Simulation summary

LaLuSbTe in R3m; DFT (r2SCAN); cell volume per atom: 31.1 Å^3/atom
Li3AgCl4 in I-42m; LMBJ; computed E_gap: 5.54 eV
CdGaSbSe in R3m; DFT (PBEsol); formation enthalpy: -0.33 eV atom⁻¹
BSi2P in I-42d, under an applied pressure of 6 GPa; DD-r²SCANH; computed E_g (direct): 0.909 eV
Zn5S3Se2 in Cm; r²SCAN+D4; formation enthalpy: -0.95 eV atom⁻¹
Y3Ga2InN6 in C2/m; r²SCAN+D3(BJ)-ATM; computed E_g (direct): 0.813 eV
Sr2Au3Ge in R-3m, ε_biax = +1.5% in the (0001) plane; r²SCAN-L; cell volume per atom: 23.6 Å^3/atom
Co2Ge2Si in P-3m1; DFT (r2SCAN); electronic DOS in a window of about ±0.2 eV centered on the Fermi energy: 0.427 states/eV per atom; direction-averaged Drude plasma frequency: 3.234 eV; free-carrier plasma energy in the ab plane: 3.240 eV; Drude plasma energy ħω_p along the c axis: 3.222 eV; direction-averaged ρλ: 19.53 10⁻¹⁶ Ω m²; (ρλ)_ab: 20.85 10⁻¹⁶ Ω m²